DFT results

compound & symmetry & method & reflectance at 450 nm [%] & reflectance at 550 nm [%] & reflectance at 633 nm [%] & reflectance at 650 nm [%] \\
\hline
tetragonal Pt8Hf & I4/mmm & r2SCAN & 53 & 59 & 63 & 64 \\